crystal & case & theory & remark & result \\
\hline
gaseous Ni(iPr-amd) & name: (N,N'-diisopropylacetamidinato)nickel & G0W0@ωB97X-D3(BJ)//ωB97X-D3(BJ) & not checked against measurements & electron binding energy of occupied level 37, numbered downward from the highest with degenerate levels taken together 26.3 eV; electron binding energy of occupied level 38, numbered downward from the highest with degenerate levels taken together 28.4 eV \\
gaseous CoFCl(tmeda) & name: chlorofluoro(tetramethylethylenediamine)cobalt & G0W0@ωB97X-D3(BJ)//ωB97X-D3(BJ) & not checked against measurements & electron binding energy of occupied level 37, numbered downward from the highest with degenerate levels taken together 17.7 eV; electron binding energy of occupied level 38, numbered downward from the highest with degenerate levels taken together 20.0 eV; electron binding energy of occupied level 39, numbered downward from the highest with degenerate levels taken together 21.1 eV; electron binding energy of occupied level 40, numbered downward from the highest with degenerate levels taken together 22.5 eV; electron binding energy of occupied level 41, numbered downward from the highest with degenerate levels taken together 22.6 eV; electron binding energy of occupied level 42, numbered downward from the highest with degenerate levels taken together 22.7 eV \\